Calculated properties

harmonic transition-state theory on optB88-vdW//rev-vdW-DF2 predicts that the reaction Hf(NH2)I2* → HfI2* + NH2* on Hf/N-terminated HfN(100) (remark: the same calculation in rev-vdW-DF2 missed its lab check on barriers; the program warned about an electronic state) has a log10(k_rev/s⁻¹) at 300 °C, per site at unit coverages of 9.3. RPBE predicts that interstitial O at the Σ7 (321)[-111] symmetric tilt grain boundary in CsCl-type NiAl (one solute atom per 0.92 nm²) (remark: not checked against measurements) has a Rice-Wang strengthening energy per solute atom (positive = strengthening, negative = embrittling), solute left at its as-cleaved site of -0.94 eV. HSE06 on r2SCAN geometries predicts that a Zn atom (bonded to 4 O; 3.44 Å from the defect) at an O vacancy holding one H (charge +1; as H on metal; the missing O was bonded to 4 Zn; nearest metals Zn at 2.0 Å, Zn at 2.1 Å, Zn at 2.2 Å, Zn at 2.6 Å and Zn at 3.6 Å) in amorphous In-Zn mixed oxide with a molar In-to-Zn ratio of 1:5 (remark: such values missed their lab check; a learned potential made the glass; includes a lasting rearrangement of the glass) has a ⁶⁷Zn NQCC (C_Q) of 48.3 MHz. HSE06 (partly with r2SCAN force constants) + T-matrix and Boltzmann transport gives gallium-site vanadium in zinc-blende GaAs in F-43m (neutral, 2 unpaired electrons) (remark: the same calculation in r2SCAN missed its lab check; leaves out scattering by the defect's spin or reorientation; from a small supercell, whose images affect the defect strongly) a defect density required to reduce the lattice thermal conductivity by 10% at 300 K of 3.5e+19 per cm³ and a defect density required to reduce the lattice thermal conductivity by 50% at 300 K of 5.1e+20 per cm³. scalar-relativistic CCSD(T) gives a free pair of neutral manganese and molybdenum atoms (lowest electronic state found, head-on collision, by centre-of-mass energy) (remark: not checked against measurements; less sure, as one determinant describes the pair poorly) a distance of closest approach at 1 eV of 1.765 Å and a distance of closest approach at 3 eV of 1.551 Å. rev-vdW-DF2 on r2SCAN+rVV10 geometries gives the reaction Mg-O + H2O → Mg-OH + H-O of one molecule with one Mg-O bond in amorphous-phase MgAl2O4 (at one 2.08 Å bond picked as typical, with the attacked Mg bonded to 5 O, and the leaving O to 1 Al and 3 Mg at angles of 89°, 109° and 128° to the bond) (remark: the same calculation in r2SCAN+rVV10 missed its lab check on reaction energies; a learned potential made the glass; other bonds change too; the search is unsure in glasses with a metal) a ΔrE relative to the infinitely separated molecule and glass, negative if exoergic of 1.01 eV. r²SCAN gives C_i in Al3Sc in Pm-3m (most stable site, C next to 4 Al and 2 Sc, C taken from diamond) (remark: not checked against measurements) a solution energy without ZPE correction of 0.94 eV. RPBE on rescaled rev-vdW-DF2 geometries gives a single Sn-for-Ti substitution 1.8 Å under the terminating Si plane of C54 TiSi2(111) (axes a < b < c, Sn relaxes off the site) (remark: the same calculation in rev-vdW-DF2 missed its lab check on pure metals; the clean surface is partly reconstructed; metastable, as the impurity lies lower away from the site) a substitution energy E_sub (Sn from solid α-Sn, Ti to solid Ti) of 3.31 eV and an E_seg (vs. equivalent site 4.7 Å deep, negative when this site is preferred) of -1.26 eV. PBE0-D3(BJ)/SMD//B3LYP-D4 with 12 explicit outer waters gives the aqueous-phase ligand exchange [Ce(HO2)2(H2O)5]⁺ + HO2⁻ → [Ce(HO2)3(H2O)3] + 2 H2O (ligand, in any protonation state: peroxide) (remark: the same calculation in ωB97M-V/SMD missed its lab check; the method's mean absolute error on like measurements is 2.2 log units) a lg K for complex formation at 25 °C of 5.4. PBEsol on rescaled r2SCAN geometries gives a freestanding (111) thin film (t = 3.11 nm) of NiSi2 in Fm-3m (30 atomic layers, both faces Si-terminated and cut 0.78 Å above the next Ni layer, 300 K, current along [1-21]) (remark: not checked against measurements) a ballistic conductance per unit width at E − EF = -0.2 eV of 17.8 G₀/nm, a ballistic conductance per unit width at E − EF = -0.1 eV of 18.9 G₀/nm, a ballistic conductance per unit width at E − EF = +0.1 eV of 20.6 G₀/nm and a ballistic conductance per unit width at E − EF = +0.2 eV of 22.9 G₀/nm. rev-vdW-DF2//r2SCAN+rVV10 gives the etch step (*O)3TiF + HF(g) + H2O(g) → (*O)2TiF2···*OH + H2O(g) (HF adding across the Ti-O back bond, with H2O as the proton's relay; Ti in place of the reacting Si atom) on α-cristobalite SiO2 cut along the (101) plane and hydroxylated to 4.9 Q³ Si–OH groups per nm² (1.63 nm² cell) (remark: not checked against measurements; a lower adsorbed state, with the proton already passed, may exist) a total binding energy of the two coadsorbed reactants relative to the free molecules and surface (negative if bound) of -1.43 eV. r²SCAN gives F at the coincidence interface of Mo(110) with Ta-terminated WC-type TaN(0001) (one solute atom per 1.05 nm², matched at 15:14 surface cells, rotated by 0.4°, TaN strained by 1.4% and -0.7%) (remark: not checked against measurements; an idealized interface, with no sites tried inside the TaN) a ΔE_seg for the most stable segregation site, bulk Mo substitutional reference (negative = attractive) of -1.91 eV.